Q: What does r2SCAN give for a Zn atom (bonded to 4 O; 3.21 Å from the defect) at an O vacancy holding two H (charge +2; as one H on metal and a hydroxyl; the missing O was bonded to 1 In, 1 Ga and 1 Zn; nearest metals Zn at 1.9 Å, In at 2.1 Å, Ga at 2.7 Å, Zn at 3.4 Å and Zn at 3.4 Å) in a-InGaZnO₄ at a low density of 5.53 g/cm³ (remark: such values missed their lab check; a learned potential made the glass)?
A: The electric quadrupole interaction constant C_Q(⁶⁷Zn) is 6.9 MHz and the asymmetry parameter η of the electric field gradient tensor is 0.69.

Q: What does r2SCAN+rVV10 give for BuPO3H2 adsorbed on α-cristobalite SiO2(101) with 2.4 OSiMe3 and 2.4 OH per nm² (coverage 0.61 per nm², intact) (remark: distant slab atoms move, so it may depend on the cell's size; one of several forms of this termination)?
A: The shortest hydrogen bond donated by surface O-H groups, H···O distance is 1.60 angstrom, the maximum change in P–O bond length upon adsorption is -0.028 angstrom and the maximum change in O–H bond length upon adsorption is 0.023 angstrom.

Q: What does transition-state theory on rev-vdW-DF2//r2SCAN+rVV10 give for the reaction MoO2(acac)2 → C10H13MoO6* + H* (by C-H scission; MoO2(acac)2 = bis(acetylacetonato)dioxomolybdenum) at a full inhibitor layer of aniline (bound by aniline → C6H6N* + ½ H2; 2.6 per nm²) on bare Mo(110) (1.54 nm² cell, gas at 10 Pa) (remark: not checked against measurements; with estimated vibrations)?
A: The log10 of the rate constant from the adsorbed state in s⁻¹ at 250 °C is -3.2.

Task: estimate the r2SCAN+rVV10 result for ZrCl₄/hydroxylated bixbyite Y₂O₃(111), bridging OH density 3.1 nm⁻² (coverage 0.52 per nm², intact) (remark: at best metastable, as a reacted form is lower in r2SCAN+rVV10; a bond of the surface opens).
Answer: distortion energy of the surface on adsorption 4.06 eV, ΔE_def of the adsorbate 2.54 eV, interaction energy between the deformed adsorbate and the deformed surface -10.16 eV, nonlocal dispersion contribution to the adsorption energy -0.53 eV, adsorption-induced change in zero-point energy 0.03 eV and top harmonic vibrational wavenumber of the adsorbate 347 1/cm